Calculations on WSeS (P-6m2) (at 300 K) with r2SCAN+rVV10 yield a median velocity of phonons carrying heat along the best-conducting direction of 2.3 km/s and a κ-weighted median phonon lifetime for transport along the most conductive direction of 65 ps. Calculations on Ca<sub>3</sub>Al<sub>2</sub>Si<sub>2</sub> (#71) with DFT-r2SCAN yield a ħω_p,a of 3.2 eV, a Drude plasma frequency along b of 3.1 eV and a c-axis plasma frequency of 0.97 eV. With HSE06+SOC, we obtain for holes in SrCa8Sb6 (R-3) a S at carrier concentration 1e+18 cm⁻³ and T = 900 K of 576 uV/K, a S at carrier concentration 1e+19 cm⁻³ and T = 900 K of 379 uV/K, a S at carrier concentration 1e+20 cm⁻³ and T = 900 K of 194 uV/K and a S at carrier concentration 1e+21 cm⁻³ and T = 900 K of 64 uV/K. Calculations on eulytine (Bi<sub>4</sub>Si<sub>3</sub>O<sub>12</sub>) (T/K = 300) with DFT-r2SCAN yield a phonon frequency below which 50% of the heat is carried of 32 cm⁻¹ and a phonon frequency below which 90% of the heat is carried of 108 cm⁻¹. Calculations on SrZnF<sub>4</sub> (#36) with DFT-r2SCAN (remark: signs depend on the cell's orientation) yield an electronic term of the EO tensor element r<sub>42</sub> of 0.08 pm/V, an electronic term of the EO tensor element r<sub>23</sub> of 0.08 pm/V, an electronic term of the EO tensor element r<sub>33</sub> of -0.07 pm/V, an electronic term of the EO tensor element r<sub>13</sub> of -0.01 pm/V and an electronic term of the EO tensor element r<sub>51</sub> of -0.01 pm/V. Calculations on Ba<sub>3</sub>Sc<sub>2</sub>Ge<sub>4</sub>O<sub>14</sub> (#5) with DFT-r2SCAN yield a refractive index for light polarized at θ = 66° from z and φ = 0° from x of 1.829, a n<sub>b</sub> of 1.829 and a refractive index for light polarized at θ = 24° from z and φ = 180° from x of 1.866. Calculations on matlockite (PbClF) with DFT-r2SCAN yield a position of the strongest Raman peak of 163 cm⁻¹, a percentage contribution of the strongest mode to the total integrated Raman intensity of 38, a scattering efficiency of the strongest Raman line of 170 ×10⁻⁹ per cm per sr, a total Raman efficiency S<sub>tot</sub> of 460 ×10⁻⁹ per cm per sr and a mean optical dielectric constant of 4.28. Calculations on Ba<sub>3</sub>Si<sub>6</sub>O<sub>12</sub>N<sub>2</sub> (#147) with DFT-r2SCAN yield a dω/dP of the highest-frequency phonon of 1.6 cm-1/GPa, a γ<sub>i</sub> of the highest-frequency mode of 0.12, a lowest Grüneisen parameter among modes from 50 cm-1 upward of -0.1 and a bulk modulus of 75 GPa. Calculations on ordered FeSe<sub>0.5</sub>S<sub>0.5</sub> (#99) with r2SCAN+rVV10 yield a mean on-site interatomic force constant (IFC) for Fe of 151 N/m, a mean on-site interatomic force constant (IFC) for Se of 138 N/m and a mean on-site interatomic force constant (IFC) for S of 143 N/m. Calculations on holes in irarsite (IrAsS) (#198) with HSE06+SOC yield a S at carrier concentration 1e+18 cm⁻³ and T = 900 K of 740 uV/K, a S at carrier concentration 1e+19 cm⁻³ and T = 900 K of 542 uV/K, a S at carrier concentration 1e+20 cm⁻³ and T = 900 K of 347 uV/K and a S at carrier concentration 1e+21 cm⁻³ and T = 900 K of 172 uV/K. With DFT-r2SCAN, we obtain for MoO<sub>3</sub> (#161) (T/K = 300) a lattice thermal conductivity κ<sub>L</sub> of an individual 100 nm crystallite along the a axis of 4.7 W/m-K, a phonon thermal conductivity in the b direction inside one 100 nm grain of 4.7 W/m-K and a c-axis κ<sub>ph</sub> within one 100 nm crystallite of 4.5 W/m-K. With DFT-r2SCAN, we obtain for Cd<sub>2</sub>P<sub>3</sub>Cl (#15) a frequency of the highest polar LO mode of 449 cm⁻¹. With r2SCAN+SOC, we obtain for ordered AgGe<sub>0.5</sub>Si<sub>0.5</sub>Te<sub>2</sub> (#42) (remark: The undoped crystal's own electrons and holes change the coefficient by 10 μV/K or more up to 10¹⁸ per cm³ at 300 K, up to 10¹⁹ at 600 K and up to 10²⁰ at 900 K, and the second set's often at heavier doping and lower temperature too. Those values, of which some even have their sign reversed, hang on the gap, and on giving electrons and holes the same relaxation time. r2SCAN usually makes a gap too narrow. HSE06 gives these bands a gap of 0.41 eV) an intrinsic a-axis conductivity per unit relaxation time (σ<sub>a</sub>/τ) at T = 300 K of 0.25 ×10¹⁸ per Ω m s, an intrinsic a-axis conductivity per unit relaxation time (σ<sub>a</sub>/τ) at T = 600 K of 1.8 ×10¹⁸ per Ω m s, an intrinsic a-axis conductivity per unit relaxation time (σ<sub>a</sub>/τ) at T = 900 K of 4.9 ×10¹⁸ per Ω m s, a conductivity-to-relaxation-time ratio (undoped, b direction, 300 K) of 0.078 ×10¹⁸ per Ω m s, a conductivity-to-relaxation-time ratio (undoped, b direction, 600 K) of 0.56 ×10¹⁸ per Ω m s and a conductivity-to-relaxation-time ratio (undoped, b direction, 900 K) of 1.7 ×10¹⁸ per Ω m s. Calculations on A15 Nb<sub>3</sub>Ir with DFT-r2SCAN yield a dω/dP of the highest-frequency phonon of 0.3 cm-1/GPa, a γ<sub>i</sub> of the highest-frequency mode of 0.25, a lowest Grüneisen parameter among modes from 50 cm-1 upward of 0.25 and a bulk modulus of 233 GPa. Calculations on Ag<sub>4</sub>SiO<sub>4</sub> (#86) with HSE06+SOC yield an intrinsic electron or hole concentration at 900 K of 1.4e+15 cm^-3. With r2SCAN and r2SCAN+rVV10, we obtain for ordered In<sub>0.5</sub>Ga<sub>0.5</sub>As<sub>0.5</sub>P<sub>0.5</sub> (#160) a frequency of the highest polar LO mode of 342 cm⁻¹.